| Crystal | Symmetry | System | Theory | Remark | Result |
|---|---|---|---|---|---|
| GeMgO5Sn | C2/c | - | SevenNet-l3i5 (machine-learned potential) | without LO-TO splitting | top optical phonon 784 cm⁻¹ |
| Li2AuTaSe2S2 | Fmm2 | on the lattice of Li2AgTaSe2S2 | LDA | - | mean electron mass 0.35 electron masses |